{"compound": "glassy InGaZnO4", "system": "O atom (bonded to 2 In and 2 Zn; 3.88 Å from the defect) at an O vacancy (charge +2; the missing O was bonded to 1 In, 1 Ga and 1 Zn; nearest metals Ga at 2.3 Å, In at 2.5 Å, Zn at 2.7 Å, Ga at 2.7 Å and Ga at 3.2 Å)", "method": "r²SCAN", "remark": "not checked against measurements; a learned potential made the glass; without the cell's charged background, about 0.2 eV higher per unit of positive charge; with the core hole its sign may differ", "O 1s XPS binding energy shift (initial-state approximation) referenced to the mean of all O sites in the defect-free film [eV]": 0.29, "O 1s binding energy shift in the initial-state approximation, relative to the same atom without the defect [eV]": 0.15}